First-principles data

When InBF4 (space group Pmn21) is calculated with r2SCAN shifted to the HSE06 gap, the refractive index n along [100] at λ = 589 nm is 1.61, the refractive index nb at 589 nm is 1.60 and the RI at 589 nm (along c) is 1.59.

We ran r²SCAN on LaYMg2 (space group P4/mmm) and found that its formation enthalpy is -0.11 eV atom⁻¹.

When Mg2Pt2Zn (space group Immm) is calculated with r²SCAN, the optical absorption per unit volume of a small spherical particle in water between 400 and 700 nm is 20 μm²/μm³ and the optical absorption per unit volume of a small spherical particle in water between 700 and 1350 nm is 8.6 μm²/μm³.

We ran r²SCAN on MnFeIr4Ga2 (space group P4/mmm) and found that its manganese 3d density of states at the Fermi energy per eV per manganese atom is 0.19, its iron 3d density of states at the Fermi energy per eV per iron atom is 0.067, its iridium 5d density of states at the Fermi energy per eV per iridium atom is 0.27, its gallium 4s density of states at the Fermi energy per eV per gallium atom is 0.008 and its gallium 4p density of states at the Fermi energy per eV per gallium atom is 0.053.

We ran r²SCAN on Nb2MoFe (space group P4/mmm) and found that its worst-axis ρ0λ is 8.46 ×10⁻¹⁶ Ω m² and its spin polarization P of the electric current is -25 %.

When Mg2Zn3 (space group Cmce) is calculated with r²SCAN, the elastic constant C11 is 132 GPa, the elastic constant C12 is 31.3 GPa, the elastic constant C13 is 39.0 GPa, the elastic constant C22 is 99.1 GPa, the elastic constant C23 is 47.1 GPa and the elastic constant C33 is 110 GPa.

We ran r²SCAN on YTiCo2 (space group P4/mmm) and found that its CIELAB lightness is 78, its a* is 0.00, its CIELAB b* is 0.00 and its metric chroma C*ab is 0.00.

We ran r²SCAN on HfZr2Co4As4 (space group Pm) and found that its cell volume per atom is 15.9 A^3/atom.

When C6H6BIO2 (space group P-1) is calculated with r2SCAN+rVV10 shifted to the HSE06 gap, the refractive index n (λ → ∞) is 1.82, the ε_inf is 3.32, the index of refraction at 589 nm is 1.87, the long-wavelength birefringence is 0.419, the 589 nm birefringence is 0.471 and the Abbe number is 22.

We ran r²SCAN on Y2MgRh4As3 (space group P-4m2) and found that its bare conduction-electron plasma energy Ep is 3.20 eV, its minimum principal-axis bare plasma energy ħω_p,min is 3.13 eV, its lowest plasmon frequency is 18.04 eV, its fraction of incident sunlight absorbed by an opaque specimen is 47 %, its VLT (10 nm film) is 30 % and its width of the hyperbolic frequency range is 0.00 eV.

When ZrRh5Ga4 (space group P4/mmm) is calculated with r²SCAN, the shear modulus G is 81.2 GPa, the modulus of elasticity in tension is 215 GPa, the negative ratio of transverse to axial strain is 0.32, the mass per unit volume is 10.3 g/cm^3, the B is 204 GPa and the elastic anisotropy index Aᵁ is 0.01.

We ran r2SCAN+rVV10 on Y8Sn3GeTe4 (space group R-3m) and found that its fraction of incident sunlight absorbed by an opaque specimen is 60 %, its VLT (10 nm film) is 39 %, its width of the hyperbolic frequency range is 0.00 eV and its average imaginary part of the interband relative permittivity (800–2500 nm) is 14.

When Zr4PdSi (space group P4/mcc) is calculated with r²SCAN, the Pd quadrupolar coupling constant CQ (absolute value) is 109 MHz, the highest zero-field quadrupole resonance frequency of the Pd nuclei is 32.7 MHz, the Vzz at the Si nucleus is 4.78 ×10²¹ V/m² and the η of the EFG at Si is 0.00.

When RbLiNpSe3 (space group Cmcm) is calculated with r2SCAN+rVV10, the electron effective mass m* is 4.10 m₀.

When YPtGe (space group P-6m2) is calculated with r²SCAN, the reflectivity (450 nm) is 39 %, the reflectivity (550 nm) is 52 %, the reflectivity (633 nm) is 53 % and the reflectivity (650 nm) is 54 %.

We ran r²SCAN on Ca6NbO8 (space group Fm-3m) and found that its Nb quadrupolar coupling constant CQ (absolute value) is 42.0 MHz and its highest zero-field quadrupole resonance frequency of the Nb nuclei is 7.00 MHz.

We ran r²SCAN on Y3CoGa (space group C2/m) and found that its cell volume per atom is 24.2 A^3/atom.

When PmYCl3 (space group C2/m) is calculated with HSE (remark: 4f levels left out), the calculated Eg is 1.13 eV.

We ran r²SCAN on Sc4Pd3Cu (space group P4/mmm) and found that its closest Sc–Cu contact distance is 2.82 Å and its closest Sc–Pd contact distance is 2.83 Å.

We ran r²SCAN on BaSnF6 (barium hexafluorostannate) (space group R-3) and found that its elastic constant C15 is -0.7 GPa.

When BaMg3Au2 (space group P6/mmm) is calculated with r²SCAN, the barium 5d density of states at the Fermi energy per eV per barium atom is 0.86 and the gold 5d density of states at the Fermi energy per eV per gold atom is 0.046.

We ran r2SCAN+U on Mg30MnVO32 (space group P4/mmm) and found that its Pugh's ductility index (B/G) is 1.28, its compressional wave velocity is 9.58 km s⁻¹, its sound velocity vT (shear mode) is 5.93 km s⁻¹, its mean sound velocity vm is 6.54 km s⁻¹, its θ_Debye is 923 K and its minimal lattice thermal conductivity (k_min) is 2.7 W/(m·K).

We ran r²SCAN on Fe3Rh4 (space group I4/mmm) and found that its elastic constant C11 is 291 GPa, its elastic constant C12 is 153 GPa, its elastic constant C13 is 186 GPa, its elastic constant C33 is 281 GPa, its elastic constant C44 is 127 GPa and its elastic constant C66 is 120 GPa.

When YbCuAl (space group P-62m) is calculated with r²SCAN, the worst-axis ρ0λ is 15.5 ×10⁻¹⁶ Ω m².

When Na2TeO4 (sodium tellurate) (space group P2_1/c) is calculated with r²SCAN, the ⟨q_Bader⟩(Na) is 0.89 e, the ⟨q_Bader⟩(Te) is 3.34 e and the ⟨q_Bader⟩(O) is -1.28 e.

We ran r²SCAN on Fe-57 Mossbauer data on iron pyrite (FeS2) and found that its Fe isomer shift relative to α-Fe is 0.30 mm/s, its iron quadrupole splitting Δ is -0.59 mm/s, its Vzz at the Fe nucleus is -3.56 ×10²¹ V/m² and its η of the EFG at Fe is 0.00.

We ran r²SCAN on Sc5Mg2Pt2In (space group P4/mbm) and found that its plasma energy is 2.68 eV, its Fermi-surface rms average of vF is 2.95 ×10⁵ m/s, its figure of merit ρ0λ is 23.0 ×10⁻¹⁶ Ω m², its minimum plasma energy ħω_p is 2.03 eV, its highest plasma frequency ωp in any direction is 3.65 eV and its ρλ product along the best axis is 14.9 ×10⁻¹⁶ Ω m².

We ran r²SCAN on BaAg2In6 (space group P4/mmm) and found that its closest Ag–Ag contact distance is 2.73 Å, its closest Ag–In contact distance is 2.89 Å, its closest In–In contact distance is 3.17 Å and its closest Ba–In contact distance is 3.69 Å.

When Ni2RuS4 (space group Imma) is calculated with r²SCAN, the Ru atomic magnetic moment μ(Ru) is 0.55 Bohr magnetons.

When V2WCr2 (space group Cmcm) is calculated with r²SCAN, the closest V–Cr contact distance is 2.52 Å and the closest W–Cr contact distance is 2.57 Å.

We ran r2SCAN+U on Li2Co3O6 (space group Cc) and found that its closest Co–O contact distance is 1.86 Å and its closest Li–O contact distance is 2.06 Å.

We ran r²SCAN on Mg2Pd2Zn3 (space group C2/m) and found that its palladium 4d density of states at the Fermi energy per eV per palladium atom is 0.14 and its zinc 3d density of states at the Fermi energy per eV per zinc atom is 0.008.